DFT results

orthorhombic Ti6RhGa5 (space group Immm)
functional: r2SCAN meta-GGA
electrons per atom (filled shells, Ga 4p): 2.5
band centre from the Fermi level (filled shells, Ga 4p): -3.21 eV

tetragonal CaYPd2 (space group P4/mmm)
functional: r2SCAN meta-GGA
electrons per atom (filled shells, Y 4d): 2.0
band centre from the Fermi level (filled shells, Y 4d): -2.36 eV
electrons per atom (filled shells, Pd 4d): 9.5
band centre from the Fermi level (filled shells, Pd 4d): -3.16 eV